Simulation summary

Q: What does GGA-PBEsol give for Ag$_{2}$CeN$_{2}$ (P-3m1, trigonal)?
A: The density of states within about 0.2 eV of the Fermi level is 0.176 states/eV per atom.

Task: estimate the HSE06+D3(BJ) result for HfTaS2Se2 (C2/m).
Answer: density of states within about 0.2 eV of the Fermi level 0.263 states/eV per atom

Task: estimate the LDA result for SbGaSe$_{2}$Te (R3m, rhombohedral) (at 8 GPa).
Answer: density of states within about 0.2 eV of the Fermi level 0.282 states/eV per atom

Q: What does optB86b-vdW give for Nb$_{4}$B$_{2}$PtSe (P-6m2, hexagonal)?
A: The density of states within about 0.2 eV of the Fermi level is 0.476 states/eV per atom.